Calculations on Ca15Mg6Sb4As2S12 in No. 143 with r2SCAN+rVV10 yield a theoretical density of 2.99 g cm⁻³, a decomposition energy ΔE_d (compound minus competing phases) of 133 meV per atom and a cohesive energy of 4.29 eV per atom.